HSE predicts that Mn on Si's site in diamond cubic Si in Fd-3m (charge -1, spin 2, about Cs symmetry, nucleus: Si with 4 Si at 2.33 to 2.36 Å, 3.94 Å from the atom with the most spin) (remark: may be spin-contaminated; the isotropic part lacks core polarization) has a ²⁹Si A-tensor principal component of least magnitude of -5.27 MHz, a median-magnitude eigenvalue of A(²⁹Si) of -5.30 MHz and a largest-magnitude principal component of A(²⁹Si) of -7.07 MHz.